Simulation summary

Ba2InIrO6 [#225] by DFT-r2SCAN → formation energy -2.06 eV atom⁻¹